Computed values

amorphous indium-zinc oxide (1:3 In:Zn), O atom (bonded to 1 In and 3 Zn at 1.91 to 2.15 Å), defect-free, quenched sample 2 by LAK on r²SCAN geometries (remark: such values missed their lab check; a learned potential made the glass; the sign means little, as η is near 1) => ¹⁷O quadrupole coupling C_Q (eQV_zz/h) 1.54 MHz
initially clean amorphous HfO2 with 0.8 O atoms per nm² replaced by S, reaction O(surface) + 1/2 S2(g) → S(surface) + 1/2 O2(g), 1.20 nm² cell by RPBE//r²SCAN+rVV10 (remark: not checked against measurements; one patch of a glass that a learned potential made) => average ΔE of reaction over the coverage range from zero to the present coverage 1.38 eV